Ru(0001) with 4.0 Cl/nm² on the terrace, etch step *RuOCl2 + *Cl → RuOCl3(g) (the Ru is an adatom, and takes Cl from the terrace), 1.01 nm² surface cell
functional: r²SCAN+rVV10
remark: not checked against measurements
surface reaction energy before product desorption: 0.42 eV
reaction energy, final state the adsorbed product in its most stable form found: -0.07 eV